Relaxed structures from a DFT study of these cases:
- an O vacancy with added 2 F near the interface of SiO2 on the polar faces of 4H-SiC
- an O vacancy near the interface of SiO2 on the polar faces of 4H-SiC

They can include metastable forms and reference structures, such as a clean host or a free molecule. Learned potentials proposed many of the starting structures, and made any amorphous part.

A periodic cell (C91F2H8O62Si120, charge -1, net moment 1 μB), relaxed in HSE06:
283
Lattice="11.0972 0 0 -0.4268 11.089 0 -0.8096 0.6209 25.9901" pbc="T T T"
C 4.051 4.644 0.545
Si 0.62 3.649 0.606
C 4.937 1.629 0.663
C 1.935 2.337 0.692
C 9.945 3.054 0.694
C 6.134 6.871 0.737
C 3.155 7.634 0.68
C 8.255 9.05 0.737
C 10.839 0.136 0.775
C 7.933 1.038 0.782
C 7.014 3.895 0.814
C 9.157 6.056 0.766
C 0.165 8.309 0.815
C 5.291 9.82 0.808
C 2.302 10.563 0.771
C 1.044 5.38 0.95
Si 3.621 2.901 1.255
Si 5.725 5.135 1.329
Si 2.77 5.87 1.263
Si 7.013 10.337 1.316
Si 1.45 0.684 1.395
Si 6.583 2.181 1.394
Si 8.738 4.318 1.388
Si -0.236 6.585 1.414
Si 7.843 7.327 1.358
Si 4.861 8.096 1.368
Si 1.876 8.829 1.37
Si 9.971 9.523 1.393
Si 4.019 11.048 1.377
Si 9.631 1.403 1.489
C 3.616 2.912 3.175
C 5.726 5.127 3.225
C 2.782 5.87 3.193
C 7.87 7.332 3.243
C 4.875 8.089 3.247
C 7.025 10.327 3.222
C 1.46 0.687 3.269
C 9.598 1.417 3.326
C 6.581 2.167 3.271
C 0.623 3.644 3.262
C 8.736 4.369 3.261
C -0.249 6.601 3.288
C 1.893 8.822 3.253
C 9.99 9.544 3.272
C 4.024 11.047 3.257
Si 2.302 4.136 3.803
Si 6.159 0.443 3.878
Si 3.173 1.198 3.86
Si 0.217 1.965 3.884
Si 8.298 2.652 3.891
Si 5.297 3.403 3.861
Si 10.471 4.841 3.858
Si 7.444 5.602 3.858
Si 4.456 6.358 3.864
Si 1.483 7.08 3.855
Si 9.575 7.822 3.894
Si 6.589 8.585 3.85
Si 3.597 9.32 3.879
Si 0.609 10.051 3.887
Si 8.725 10.782 3.9
C 2.349 4.138 5.741
C 6.588 8.578 5.749
C 6.163 0.428 5.768
C 3.179 1.186 5.767
C 0.196 1.908 5.788
C 8.295 2.646 5.776
C 5.309 3.394 5.76
C 10.435 4.869 5.767
C 7.441 5.607 5.753
C 4.46 6.36 5.759
C 1.486 7.085 5.755
C 9.578 7.825 5.779
C 3.602 9.315 5.774
C 0.616 10.043 5.782
C 8.72 10.772 5.783
Si 1.472 0.686 6.397
Si 9.583 1.412 6.379
Si 6.584 2.151 6.379
Si 3.605 2.909 6.388
Si 0.637 3.643 6.357
Si 8.733 4.375 6.368
Si 5.731 5.122 6.369
Si 2.76 5.851 6.381
Si -0.224 6.587 6.366
Si 7.863 7.338 6.364
Si 4.883 8.081 6.382
Si 1.899 8.808 6.389
Si 10.005 9.547 6.398
Si 7.014 10.291 6.397
Si 4.029 11.04 6.394
C -0.214 6.592 8.249
C 7.86 7.341 8.243
C 1.477 0.68 8.294
C 9.576 1.401 8.258
C 6.58 2.135 8.265
C 3.612 2.893 8.292
C 0.643 3.637 8.253
C 8.73 4.365 8.254
C 5.727 5.12 8.253
C 2.757 5.852 8.285
C 4.885 8.076 8.277
C 1.904 8.807 8.284
C 10.009 9.546 8.286
C 7.013 10.29 8.292
C 4.032 11.031 8.294
Si 10.042 3.114 8.843
Si 6.992 3.865 8.836
Si 9.162 6.122 8.822
Si 7.875 0.928 8.914
Si 4.88 1.661 8.94
Si 1.906 2.411 8.92
Si 4.031 4.616 8.916
Si 1.05 5.352 8.904
Si 6.162 6.84 8.89
Si 3.186 7.574 8.916
Si 0.195 8.309 8.898
Si 8.295 9.054 8.901
Si 5.307 9.795 8.924
Si 2.328 10.533 8.914
Si -0.666 11.277 8.905
C 10.053 3.096 10.708
C 6.983 3.85 10.688
C 9.161 6.124 10.672
C 7.878 0.926 10.827
C 1.906 2.413 10.831
C 4.037 4.612 10.826
C 1.051 5.345 10.818
C 6.164 6.834 10.787
C 3.192 7.572 10.823
C 0.193 8.299 10.791
C 8.294 9.049 10.797
C 5.308 9.79 10.83
C 2.326 10.528 10.806
C -0.669 11.278 10.8
C 4.879 1.654 10.871
Si 8.733 4.356 11.088
Si 1.471 0.679 11.407
Si 6.606 2.166 11.448
Si 5.771 5.095 11.384
Si 2.763 5.846 11.449
Si -0.258 6.563 11.39
Si 7.882 7.301 11.383
Si 1.896 8.802 11.416
Si 10.013 9.546 11.391
Si 7.021 10.283 11.437
Si 9.587 1.429 11.452
Si 3.599 2.902 11.498
Si 0.603 3.623 11.453
Si 4.9 8.064 11.462
Si 4.019 11.002 11.479
C 8.74 4.335 12.812
C 1.475 0.675 13.267
C 5.818 5.078 13.265
C -0.284 6.528 13.291
C 7.901 7.266 13.278
C 1.878 8.794 13.292
C 10.016 9.555 13.262
C 7.021 10.276 13.327
C 9.583 1.449 13.434
C 6.621 2.174 13.382
C 0.563 3.622 13.41
C 2.785 5.857 13.355
C 4.919 8.053 13.405
C 4.017 10.978 13.404
C 3.581 2.917 13.463
Si 10.194 4.79 13.84
Si 7.639 5.433 13.786
Si 9.597 7.809 13.836
Si 8.356 2.879 13.871
Si 4.556 6.295 13.915
Si 1.42 7.068 13.889
Si 0.617 10.041 13.88
Si 8.729 10.769 13.93
Si 6.169 0.424 13.959
Si 3.158 1.142 13.968
Si 0.225 1.868 13.996
Si 5.349 3.41 13.954
Si 2.248 4.193 14.034
Si 6.666 8.522 13.956
Si 3.556 9.212 14.032
C 8.72 4.405 15.129
H 1.258 7.138 15.336
O 4.8 6.157 15.544
O 9.544 7.931 15.467
O 0.665 10.199 15.526
O 6.064 0.419 15.575
O 2.944 1.011 15.601
O 5.514 3.621 15.585
O 6.996 8.547 15.586
O 8.736 10.496 15.561
O 0.429 1.644 15.658
O 1.999 4.475 15.65
O 3.328 8.938 15.653
Si 8.492 8.984 16.122
Si 1.522 0.521 16.228
H 8.702 4.444 16.214
Si 5.192 4.908 16.508
Si 6.225 0.71 17.139
H 10.399 1.732 17.066
Si 2.409 5.128 17.08
O 2.446 6.741 17.07
Si 3.08 8.234 17.107
O 7.446 1.743 17.319
O 3.888 4.569 17.395
O 6.281 5.263 17.64
O 4.887 1.405 17.742
O 8.761 8.903 17.688
O 4.535 8.167 17.793
O 6.086 10.367 17.848
O 1.197 11.444 17.832
O 10.015 1.483 17.915
O 2.081 9.068 18.069
O 1.518 4.584 18.31
Si 8.615 2.097 18.376
O 8.731 3.717 18.506
Si 5.589 9.039 18.635
O 8.953 6.422 18.687
Si 8.398 7.931 18.923
O 6.787 8.031 19.03
Si 1.475 10.279 18.958
Si 4.561 2.182 19.13
O 3.006 2.589 19.242
Si 5.888 5.002 19.232
O 5.5 3.445 19.374
Si 8.706 5.017 19.474
Si 1.902 3.694 19.624
H 4.839 5.892 19.717
O 0.102 9.94 19.73
O 8.193 1.371 19.758
O 4.882 9.54 19.981
O 0.543 2.965 20.107
O 7.232 5.177 20.11
O 2.529 10.634 20.155
O 4.963 1.143 20.289
O 9.066 8.511 20.254
O 9.792 4.788 20.639
Si 4.073 10.741 20.673
O 2.45 4.636 20.85
Si -1 9.587 20.866
Si -0.482 3.521 21.242
Si 8.692 1.087 21.265
O 9.241 10.881 21.323
O 9.588 2.373 21.677
O 1.021 6.62 21.8
O 7.357 0.897 22.178
Si 1.661 5.176 22.176
O -0.308 8.879 22.15
O 4.536 10.647 22.22
O 0.467 4.094 22.421
Si 0.146 7.493 22.848
F 7.55 6.386 22.858
Si 5.625 11.535 23.053
O 9.999 6.582 23.315
O 2.53 5.441 23.512
O 5.208 1.608 23.751
Si 8.639 5.954 23.906
O 8.392 4.343 23.99
O 1.098 7.781 24.132
O 9.556 1.994 24.294
O 4.123 3.702 24.285
O 3.873 8.188 24.313
O 6.596 8.316 24.347
O 2.232 10.045 24.326
O 6.157 10.717 24.324
O -0.035 11.361 24.34
O 2.68 1.52 24.363
O 5.04 6.015 24.352
O 8.699 10.36 24.38
Si 3.66 5.172 24.65
Si 4.104 2.192 24.762
Si 2.369 8.517 24.82
F -0.141 4.445 24.948
Si 5.262 7.538 24.869
Si 7.279 9.717 24.885
Si 1.465 11.316 24.919
Si 9.583 11.656 24.907
Si 8.593 3.097 25.009
O 8.416 6.676 25.322
O 7.277 2.118 25.381
H 1.265 2.764 25.611
H 6.208 4.491 25.711
H -0.658 8.898 25.71
H 4.457 10.444 25.705

A periodic cell (C91F2H8O62Si120, charge -1, net moment 1 μB), relaxed in HSE06:
283
Lattice="11.0972 0 0 -0.4268 11.089 0 -0.8096 0.6209 25.9901" pbc="T T T"
C 4.058 4.635 0.536
C 4.927 1.625 0.659
C 6.154 6.855 0.718
C 3.17 7.628 0.664
C 8.261 9.024 0.722
C 10.839 0.115 0.784
C 7.939 1 0.8
C 1.88 2.377 0.751
C 9.978 3.032 0.778
C 7.02 3.871 0.8
C 9.155 6.036 0.762
C 0.175 8.294 0.799
C 5.297 9.807 0.811
C 2.306 10.56 0.776
C 1.05 5.338 0.942
Si 3.618 2.896 1.239
Si 2.781 5.863 1.223
Si 0.584 3.593 1.308
Si 5.739 5.12 1.306
Si 7.023 10.306 1.317
Si 1.446 0.665 1.386
Si 6.586 2.161 1.377
Si 8.732 4.306 1.389
Si -0.238 6.57 1.37
Si 7.856 7.305 1.361
Si 4.876 8.078 1.352
Si 1.883 8.816 1.354
Si 9.973 9.498 1.379
Si 4.024 11.037 1.371
Si 9.621 1.362 1.513
C 3.614 2.895 3.17
C 0.611 3.609 3.236
C 5.727 5.11 3.213
C 2.774 5.851 3.174
C 7.867 7.319 3.249
C 4.877 8.07 3.239
C 1.895 8.805 3.243
C 7.025 10.303 3.226
C 1.462 0.67 3.269
C 6.582 2.147 3.262
C 8.728 4.35 3.272
C -0.247 6.576 3.266
C 9.992 9.521 3.267
C 4.027 11.032 3.254
C 9.596 1.387 3.351
Si 2.33 4.126 3.812
Si 4.457 6.342 3.849
Si 1.481 7.066 3.841
Si 6.162 0.424 3.874
Si 3.177 1.178 3.858
Si 0.205 1.904 3.914
Si 8.293 2.631 3.896
Si 5.302 3.387 3.851
Si 10.441 4.844 3.871
Si 7.438 5.59 3.857
Si 9.575 7.802 3.885
Si 6.587 8.566 3.852
Si 3.599 9.302 3.87
Si 0.61 10.027 3.88
Si 8.722 10.749 3.907
C 2.338 4.123 5.733
C 4.457 6.344 5.749
C 1.485 7.072 5.745
C 6.164 0.414 5.767
C 3.18 1.172 5.764
C 0.198 1.9 5.795
C 8.292 2.63 5.779
C 5.307 3.381 5.754
C 10.441 4.849 5.763
C 7.44 5.594 5.754
C 9.581 7.807 5.774
C 6.586 8.563 5.751
C 3.603 9.302 5.768
C 0.617 10.03 5.779
C 8.721 10.753 5.789
Si 1.477 0.67 6.399
Si 9.577 1.396 6.383
Si 6.581 2.137 6.379
Si 3.607 2.893 6.384
Si 0.636 3.63 6.374
Si 8.728 4.361 6.368
Si 5.729 5.11 6.366
Si 2.758 5.843 6.375
Si -0.221 6.577 6.364
Si 7.863 7.326 6.364
Si 4.882 8.067 6.378
Si 1.901 8.796 6.385
Si 10.007 9.53 6.398
Si 7.012 10.276 6.4
Si 4.031 11.025 6.392
C 5.727 5.113 8.249
C -0.213 6.582 8.245
C 7.861 7.334 8.242
C 1.477 0.672 8.293
C 9.576 1.392 8.259
C 6.579 2.127 8.264
C 3.611 2.887 8.286
C 0.643 3.63 8.257
C 8.732 4.358 8.251
C 2.757 5.843 8.278
C 4.885 8.067 8.273
C 1.905 8.797 8.279
C 10.01 9.536 8.285
C 7.013 10.281 8.293
C 4.032 11.022 8.29
Si 10.04 3.107 8.846
Si 6.992 3.859 8.835
Si 9.163 6.116 8.823
Si 7.874 0.92 8.915
Si 4.881 1.654 8.938
Si 1.908 2.403 8.921
Si 4.032 4.61 8.914
Si 1.051 5.348 8.906
Si 6.164 6.833 8.889
Si 3.186 7.567 8.914
Si 0.197 8.301 8.899
Si 8.296 9.047 8.903
Si 5.307 9.787 8.923
Si 2.329 10.524 8.913
Si -0.665 11.268 8.906
C 10.054 3.094 10.708
C 6.984 3.849 10.685
C 9.163 6.122 10.672
C 7.879 0.925 10.826
C 1.908 2.412 10.827
C 4.038 4.612 10.821
C 1.052 5.344 10.817
C 6.167 6.833 10.785
C 3.193 7.57 10.82
C 0.195 8.296 10.79
C 8.296 9.047 10.799
C 5.31 9.787 10.827
C 2.328 10.526 10.802
C -0.668 11.276 10.798
C 4.88 1.653 10.868
Si 8.734 4.355 11.089
Si 1.472 0.678 11.403
Si 6.606 2.166 11.449
Si 5.772 5.094 11.384
Si 2.765 5.846 11.449
Si -0.256 6.562 11.394
Si 7.883 7.3 11.385
Si 1.898 8.801 11.417
Si 10.015 9.544 11.393
Si 7.021 10.282 11.44
Si 9.588 1.427 11.453
Si 3.601 2.905 11.496
Si 0.604 3.623 11.453
Si 4.902 8.063 11.461
Si 4.022 11.001 11.478
C 8.741 4.338 12.812
C 1.478 0.68 13.259
C 5.82 5.083 13.262
C -0.282 6.532 13.294
C 7.904 7.269 13.279
C 1.881 8.799 13.292
C 10.02 9.559 13.262
C 7.022 10.282 13.33
C 9.585 1.453 13.431
C 6.622 2.179 13.38
C 0.565 3.628 13.406
C 2.786 5.862 13.353
C 4.922 8.057 13.401
C 4.022 10.983 13.399
C 3.583 2.926 13.457
Si 10.195 4.793 13.841
Si 7.64 5.437 13.787
Si 9.599 7.814 13.842
Si 8.358 2.882 13.872
Si 4.558 6.3 13.914
Si 1.424 7.074 13.891
Si 0.621 10.05 13.881
Si 8.732 10.773 13.931
Si 6.17 0.432 13.967
Si 3.164 1.151 13.953
Si 0.228 1.875 13.989
Si 5.35 3.417 13.955
Si 2.247 4.202 14.039
Si 6.668 8.526 13.959
Si 3.56 9.218 14.031
C 8.721 4.408 15.129
H 1.266 7.145 15.339
O 4.798 6.165 15.54
O 9.544 7.94 15.471
O 0.677 10.222 15.524
O 6.058 0.447 15.582
O 2.958 1.036 15.581
O 0.435 1.664 15.647
O 5.515 3.633 15.583
O 6.999 8.557 15.588
O 3.341 8.946 15.649
O 8.739 10.504 15.559
O 1.99 4.499 15.653
Si 8.493 8.995 16.13
Si 1.537 0.552 16.213
H 8.703 4.448 16.214
Si 5.188 4.919 16.51
Si 6.213 0.753 17.149
H 10.39 1.775 17.085
Si 2.404 5.149 17.09
O 2.46 6.764 17.079
Si 3.096 8.258 17.114
O 7.435 1.788 17.32
O 3.88 4.573 17.387
O 6.272 5.288 17.638
O 8.762 8.929 17.693
O 4.873 1.449 17.751
O 4.553 8.197 17.797
O 1.247 11.509 17.809
O 9.998 1.528 17.93
O 6.078 10.41 17.858
O 2.098 9.113 18.055
O 1.514 4.615 18.323
Si 8.598 2.151 18.386
O 8.723 3.771 18.512
O 8.955 6.468 18.713
Si 5.595 9.079 18.651
Si 1.488 10.334 18.931
Si 8.415 7.98 18.955
Si 4.549 2.224 19.145
O 6.803 8.093 19.064
Si 5.883 5.036 19.236
O 3.002 2.65 19.289
O 5.502 3.479 19.378
Si 8.699 5.064 19.497
O 0.067 10.051 19.62
Si 1.883 3.747 19.661
H 4.822 5.923 19.703
O 8.161 1.438 19.768
O 4.867 9.574 19.986
O 0.531 3.005 20.146
O 7.219 5.224 20.114
O 2.517 10.67 20.153
O 4.953 1.176 20.294
O 9.118 8.569 20.263
O 9.785 4.825 20.657
Si 4.061 10.775 20.679
Si -0.96 9.689 20.821
O 2.391 4.71 20.885
Si 8.668 1.135 21.27
Si -0.506 3.559 21.276
O 9.236 10.948 21.291
O 9.556 2.417 21.704
O 0.931 6.669 21.844
O -0.107 9.086 22.047
O 7.344 0.917 22.191
Si 1.593 5.245 22.215
O 4.519 10.683 22.227
O 0.425 4.131 22.474
Si 0.122 7.683 22.832
F 7.726 6.208 22.908
Si 5.618 11.549 23.071
O 9.823 7.115 23.296
O 2.482 5.489 23.546
O 5.203 1.613 23.792
Si 8.869 5.906 24.012
O 8.24 4.288 24.086
O 1.128 7.897 24.102
O 9.685 2.045 24.338
O 4.075 3.709 24.259
O 5.035 6.003 24.335
O 3.909 8.19 24.306
O 6.594 8.334 24.28
O 6.148 10.722 24.335
O 2.628 1.57 24.383
O 2.344 10.107 24.36
O 8.687 10.398 24.368
O -0.025 11.292 24.359
Si 3.649 5.185 24.633
F -0.806 5.27 24.644
Si 4.073 2.208 24.758
Si 5.304 7.521 24.835
Si 2.417 8.555 24.8
Si 7.283 9.708 24.855
Si 1.477 11.324 24.923
Si 9.599 11.66 24.908
Si 8.652 3.099 25.048
O 8.237 6.681 25.341
O 7.391 2.032 25.417
H 1.01 2.984 25.645
H 6.25 4.482 25.695
H -0.653 8.887 25.693
H 4.473 10.437 25.708

A periodic cell (C91F2H8O62Si120, charge -2), relaxed in HSE06:
283
Lattice="11.0972 0 0 -0.4268 11.089 0 -0.8096 0.6209 25.9901" pbc="T T T"
C 4.052 4.645 0.537
C 4.929 1.632 0.668
C 6.155 6.863 0.731
C 3.168 7.638 0.667
C 8.263 9.034 0.731
C 10.835 0.132 0.791
C 7.933 1.002 0.83
C 1.875 2.395 0.761
C 9.976 3.05 0.781
C 7.013 3.88 0.82
C 1.037 5.348 0.794
C 9.158 6.038 0.774
C 0.174 8.3 0.804
C 5.296 9.812 0.826
C 2.299 10.577 0.784
Si 3.611 2.912 1.236
Si 2.696 5.849 1.19
Si 0.602 3.679 1.275
Si 5.725 5.127 1.312
Si -0.184 6.527 1.334
Si 1.879 8.822 1.349
Si 7.022 10.311 1.333
Si 1.442 0.69 1.391
Si 6.583 2.17 1.391
Si 8.731 4.315 1.399
Si 7.865 7.306 1.361
Si 4.866 8.079 1.359
Si 9.981 9.504 1.379
Si 4.02 11.046 1.375
Si 9.625 1.386 1.518
C 3.613 2.905 3.175
C 0.607 3.613 3.239
C 5.725 5.119 3.223
C 2.782 5.863 3.178
C 4.877 8.077 3.249
C 1.895 8.812 3.245
C 7.025 10.307 3.24
C 1.46 0.679 3.277
C 6.58 2.154 3.278
C 8.727 4.356 3.285
C -0.251 6.586 3.264
C 7.869 7.325 3.255
C 9.992 9.531 3.271
C 4.025 11.04 3.262
C 9.596 1.396 3.361
Si 2.322 4.143 3.801
Si 4.447 6.347 3.849
Si 1.479 7.064 3.828
Si 6.161 0.431 3.877
Si 3.175 1.189 3.856
Si 0.206 1.923 3.912
Si 8.294 2.64 3.899
Si 5.298 3.397 3.852
Si 10.449 4.856 3.863
Si 7.438 5.596 3.857
Si 9.583 7.803 3.878
Si 6.588 8.569 3.854
Si 3.596 9.307 3.869
Si 0.611 10.034 3.877
Si 8.725 10.758 3.907
C 2.338 4.129 5.736
C 1.485 7.079 5.747
C 6.163 0.42 5.774
C 3.18 1.178 5.769
C 0.198 1.904 5.803
C 8.292 2.636 5.788
C 5.307 3.388 5.761
C 10.441 4.856 5.768
C 7.441 5.6 5.76
C 4.46 6.351 5.758
C 9.58 7.815 5.778
C 6.587 8.568 5.758
C 3.603 9.307 5.772
C 0.617 10.036 5.782
C 8.721 10.76 5.795
Si 1.476 0.675 6.396
Si 9.579 1.401 6.382
Si 6.581 2.144 6.378
Si 3.605 2.901 6.381
Si 0.637 3.637 6.368
Si 8.73 4.367 6.365
Si 5.73 5.118 6.365
Si 2.758 5.849 6.369
Si -0.22 6.583 6.357
Si 7.865 7.332 6.362
Si 4.883 8.072 6.377
Si 1.9 8.799 6.38
Si 10.007 9.535 6.395
Si 7.013 10.281 6.398
Si 4.03 11.03 6.39
C -0.213 6.587 8.247
C 7.862 7.338 8.246
C 1.478 0.676 8.296
C 9.577 1.396 8.264
C 6.58 2.131 8.268
C 3.612 2.892 8.29
C 0.644 3.634 8.259
C 8.732 4.363 8.256
C 5.728 5.117 8.254
C 2.758 5.848 8.281
C 4.886 8.072 8.277
C 1.905 8.802 8.282
C 10.011 9.541 8.289
C 7.014 10.286 8.297
C 4.033 11.027 8.294
Si 10.042 3.111 8.844
Si 6.994 3.863 8.834
Si 9.164 6.12 8.821
Si 7.875 0.924 8.914
Si 4.881 1.658 8.936
Si 1.908 2.408 8.917
Si 4.032 4.615 8.911
Si 1.052 5.352 8.902
Si 6.165 6.838 8.886
Si 3.187 7.571 8.911
Si 0.198 8.305 8.896
Si 8.297 9.051 8.901
Si 5.308 9.791 8.921
Si 2.33 10.528 8.911
Si -0.664 11.272 8.904
C 10.055 3.096 10.71
C 6.986 3.851 10.688
C 9.165 6.125 10.673
C 7.88 0.927 10.83
C 1.909 2.414 10.829
C 4.04 4.614 10.822
C 1.054 5.347 10.817
C 6.168 6.835 10.786
C 3.195 7.573 10.821
C 0.196 8.299 10.792
C 8.297 9.05 10.801
C 5.312 9.79 10.829
C 2.329 10.529 10.804
C -0.667 11.278 10.801
C 4.881 1.656 10.869
Si 8.735 4.357 11.087
Si 1.474 0.68 11.401
Si 6.607 2.168 11.447
Si 0.606 3.626 11.449
Si 5.774 5.097 11.381
Si 2.766 5.849 11.445
Si -0.255 6.564 11.39
Si 7.885 7.303 11.382
Si 1.899 8.804 11.414
Si 10.016 9.547 11.392
Si 7.023 10.284 11.439
Si 9.589 1.429 11.452
Si 3.603 2.907 11.492
Si 4.903 8.065 11.458
Si 4.024 11.003 11.475
C 8.743 4.339 12.812
C 1.479 0.682 13.26
C 5.822 5.084 13.262
C -0.28 6.533 13.292
C 7.906 7.27 13.278
C 1.883 8.8 13.292
C 10.021 9.56 13.264
C 7.024 10.282 13.331
C 9.586 1.453 13.435
C 6.624 2.18 13.382
C 0.567 3.629 13.405
C 2.789 5.864 13.35
C 4.924 8.059 13.4
C 4.023 10.984 13.398
C 3.586 2.927 13.455
Si 10.197 4.794 13.838
Si 7.643 5.438 13.785
Si 9.601 7.814 13.838
Si 8.36 2.884 13.872
Si 4.561 6.302 13.911
Si 1.426 7.074 13.887
Si 0.623 10.05 13.88
Si 8.733 10.772 13.935
Si 6.172 0.431 13.965
Si 3.165 1.152 13.952
Si 0.23 1.877 13.989
Si 5.352 3.418 13.953
Si 2.251 4.202 14.03
Si 6.67 8.526 13.957
Si 3.563 9.22 14.028
C 8.724 4.41 15.129
H 1.267 7.146 15.335
O 4.806 6.169 15.537
O 9.548 7.933 15.467
O 0.679 10.223 15.524
O 6.058 0.437 15.58
O 2.959 1.037 15.581
O 0.438 1.665 15.648
O 5.513 3.633 15.582
O 1.999 4.499 15.643
O 7 8.549 15.587
O 3.348 8.952 15.648
O 8.74 10.494 15.564
Si 8.495 8.983 16.13
Si 1.539 0.552 16.213
H 8.708 4.45 16.214
Si 5.194 4.922 16.508
Si 6.212 0.736 17.147
H 10.387 1.757 17.087
Si 2.409 5.152 17.077
O 2.464 6.767 17.067
Si 3.101 8.259 17.11
O 7.426 1.78 17.32
O 3.885 4.583 17.385
O 6.281 5.288 17.634
O 4.866 1.418 17.75
O 8.763 8.896 17.692
O 4.557 8.19 17.796
O 1.247 11.505 17.808
O 9.983 1.483 17.918
O 6.092 10.393 17.85
O 2.1 9.11 18.05
O 1.505 4.615 18.293
Si 8.594 2.12 18.389
O 8.735 3.737 18.521
O 8.959 6.431 18.72
Si 5.602 9.068 18.651
Si 1.483 10.327 18.93
Si 8.42 7.946 18.957
Si 4.547 2.213 19.136
O 6.806 8.076 19.066
Si 5.898 5.015 19.231
O 3.009 2.667 19.271
O 5.521 3.455 19.344
Si 8.717 5.027 19.514
Si 1.875 3.755 19.637
O 0.061 10.037 19.609
H 4.837 5.895 19.709
O 8.151 1.395 19.761
O 4.868 9.576 19.977
O 0.529 2.975 20.078
O 7.229 5.189 20.115
O 2.514 10.66 20.149
O 4.939 1.174 20.294
O 9.133 8.525 20.259
O 9.802 4.774 20.67
Si 4.056 10.77 20.681
O 2.361 4.746 20.843
Si -0.952 9.651 20.822
Si 8.66 1.089 21.266
Si -0.478 3.491 21.256
O 9.217 10.895 21.281
O 9.573 2.359 21.677
O 0.79 6.575 21.907
O -0.079 9.055 22.027
O 7.333 0.891 22.184
Si 1.572 5.201 22.222
O 4.513 10.67 22.222
O 0.512 3.979 22.431
F 7.868 6.158 22.75
Si 0.097 7.68 22.895
Si 5.609 11.533 23.08
O 2.498 5.457 23.518
O 9.791 7.278 23.487
O 5.193 1.597 23.79
Si 8.856 5.904 23.993
O 1.208 7.902 24.055
O 8.063 4.322 24.177
F -0.84 5.098 24.22
O 9.629 2.08 24.335
O 4.123 3.72 24.27
O 5.012 6.038 24.327
O 3.946 8.266 24.323
O 6.632 8.314 24.299
O 6.138 10.693 24.33
O 2.63 1.599 24.391
O 2.326 10.14 24.366
O 8.681 10.433 24.372
O -0.036 11.357 24.359
Si 3.647 5.187 24.642
Si 4.083 2.219 24.77
Si 2.438 8.588 24.813
Si 10.009 0.617 24.916
Si 5.308 7.541 24.853
Si 7.297 9.709 24.866
Si 1.466 11.359 24.933
Si 8.592 3.127 25.067
O 8.251 6.624 25.35
O 7.365 2.017 25.442
H 1.008 3.003 25.655
H 6.253 4.489 25.715
H -0.655 8.888 25.698
H 4.476 10.442 25.723
